Computed values

With r2SCAN+rVV10, we obtain for a Cl atom (bonded to Ta; Cl-Ta 2.32 Å; one of 4 alike) of intact adsorbed TaCl5 on hydrogen-passivated Si(100)-2×1 surface with a single H on every dimer atom (surface coverage 0.85 nm⁻²) a height above the adsorbate-free surface's top heavy atom of 3.2 Å.
With r2SCAN+rVV10, we obtain for an N atom (in C8H25MoN4; bonded to 2 C and Mo; N-C 1.45 Å, N-Mo 2.02 Å) of reacted Mo(NMe2)4 (turned into C8H25MoN4 (with H from the slab, on Ru)) on H_fcc/Ru(0001) at θ_H = 1 (surface coverage 0.99 nm⁻²) (remark: other products may be lower) a height above the adsorbate-free surface's top heavy atom of 3.5 Å.
With r2SCAN+rVV10, we obtain for an N atom (in C12H29HfN3; bonded to 2 C and Hf; N-C 1.46 Å, N-Hf 2.02 Å; one of 2 alike) of the adsorbed product of the step O-Hf(NEt2)3* + H → O-Hf(NEt2)2(NEtCHMe)* + H2 (earlier: Hf(NEt2)4 binds at O-H and loses NEt2 as HNEt2) on OH-terminated α-cristobalite SiO2(101) bearing 4.9 single Si–OH groups per square nanometer (surface coverage 0.61 nm⁻²) (remark: the product may have lower forms) a height above the adsorbate-free surface's top heavy atom of 2.5 Å.
Calculations on a C atom (bonded to O and Co; C-O 1.16 Å, C-Co 1.72 Å) of intact adsorbed dicobalt hexacarbonyl tert-butylacetylene on bare a-InGaZnO4 surface (surface coverage 0.86 nm⁻²) with r2SCAN+rVV10 (remark: one small patch, and a learned potential made the glass) yield a height above the adsorbate-free surface's top heavy atom of 0.9 Å.